Calculated properties

Formula  Symmetry  Case  Method  Defect formation energy [eV]
MgPtPdAg  Pmmm  V_Mg^{0}, 32-atom cell, chemical potentials of the pure elements  DFT (PBEsol)  3.39